| compound | theory | remark | result |
|---|---|---|---|
| CaFI/WTeS heterobilayer | r2SCAN+rVV10 with HSE06 band edges | this method failed a lab check: barrier for holes | valence band offset of WTeS with respect to CaFI 1.02 eV |
| PtTeSe/WTeSe heterobilayer | r2SCAN+rVV10 with HSE06 band edges | this method failed a lab check: barrier for holes | valence band offset of WTeSe with respect to PtTeSe 0.177 eV |
| YOBr/HfS<sub>3</sub> heterobilayer | r2SCAN+rVV10 with HSE06 band edges | this method failed a lab check: barrier for holes | valence band offset of HfS<sub>3</sub> with respect to YOBr 1.48 eV |
| CdI<sub>2</sub>/SnSe<sub>2</sub> heterobilayer | r2SCAN+rVV10 with HSE06 band edges | this method failed a lab check: barrier for holes | valence band offset of SnSe<sub>2</sub> with respect to CdI<sub>2</sub> 0.179 eV |
| CdPSe<sub>3</sub>/SnS heterobilayer | r2SCAN+rVV10 with HSE06 band edges | this method failed a lab check: barrier for holes | valence band offset of SnS with respect to CdPSe<sub>3</sub> 1.11 eV |
| BiI<sub>3</sub>/GeSe heterobilayer | r2SCAN+rVV10 with HSE06 band edges | this method failed a lab check: barrier for holes | valence band offset of GeSe with respect to BiI<sub>3</sub> 1.79 eV |
| ZnPS<sub>3</sub>/GeS heterobilayer | r2SCAN+rVV10 with HSE06 band edges | this method failed a lab check: barrier for holes | valence band offset of GeS with respect to ZnPS<sub>3</sub> 1.30 eV |
| BN/PdS<sub>2</sub> heterobilayer | r2SCAN+rVV10 with HSE06 band edges | this method failed a lab check: barrier for holes | valence band offset of PdS<sub>2</sub> with respect to BN 0.552 eV |